Computed values

SrAgSeCl (space group P4/nmm) by DFT (r2SCAN) → average electron effective mass 0.27 m0